Computed values

According to GGA-PBEsol, Ba2AlNbO6 (#225) (+2.4% strain along [111], no Poisson relaxation) has a static dielectric constant of 31.5.

At the r²SCAN level, Sr4Sb2O (I4mm) shows a static dielectric constant of 24.8.

At the r²SCAN level, Cs2AlCl5 (#107) shows a static dielectric constant of 4.9.

According to r²SCAN, wurtzite-derived Zn2PN3 (biaxially strained by -1% in the (010) plane) has a static dielectric constant of 10.2.

At the GGA-PBEsol level, CdHgMg4S6 (#156) (remark: doubtful) shows a static dielectric constant of 8.8.

According to r²SCAN, Ga2SiTe (#122) (uniaxially strained by +2% along [001]) (remark: doubtful) has a static dielectric constant of 14.8.

According to r²SCAN, RbK2LaCl6 (#146) has a static dielectric constant of 5.1.

At the GGA-PBEsol level, ordered ZnS0.4Te0.6 (#44) (remark: doubtful) shows a static dielectric constant of 11.2.

At the GGA-PBEsol level, BaCu2GeS4 (#152) (at 1 GPa) (remark: doubtful) shows a static dielectric constant of 11.5.

According to GGA-PBEsol, LiCd2AlSe4 (I-42m) has a static dielectric constant of 9.2.

According to GGA-PBEsol, CsKS (#166) has a static dielectric constant of 6.9.

According to r²SCAN, Ca2MgTe3 (#164) has a static dielectric constant of 14.5.